amorphous SiO2 surface with an OH density of 4.1 nm⁻², reaction O-H* + MoO2Br2 → O-MoO2Br* + HBr, 1.45 nm² supercell, gas pressure 10 Pa; transition-state theory on rev-vdW-DF2//r²SCAN+rVV10 (remark: this method missed its lab check on sticking probabilities; one patch of a glass that a learned potential made; the slab has a lower form); Arrhenius activation energy for reaction from the adsorbed state (250 °C): 0.85 eV; log k (base 10, k in s⁻¹) for the surface reaction from the adsorbed state at 250 °C: 4.4; log10(k_rev/s⁻¹) at 250 °C: 9.5; log10 of the reactive sticking coefficient at 250 °C: -6.5